{"formula": "2H-WS2", "sg": "P63/mmc", "case": "Ta on W's site next to interstitial H, 2H polytype, at the measured lattice, charge 0, C2v symmetry", "xc": "r2SCAN meta-GGA", "interatomic distance d_H–W from the defect H, averaged over 2 adjacent W atoms [Å]": 1.832, "net integrated spin magnetization [μ_B]": 0}